DFT results

Crystal & Symmetry & Method & Result \\
\hline
Zn2Pd5Ca & I4/mmm & r2SCAN & rigidity modulus 48 GPa; Young's modulus of elasticity 128 GPa \\
InY16Si11 & P-4 & r2SCAN & bulk modulus B0 71 GPa \\
B3S3Cl3(0001) slab & P63/m & r2SCAN+rVV10 & γ_surf 0.09 J/m² \\
AuNa2KO2 & Pnnm & HSE06 & calculated Eg (direct) 3.61 eV; calculated band-gap energy (incl. SOC) 3.47 eV \\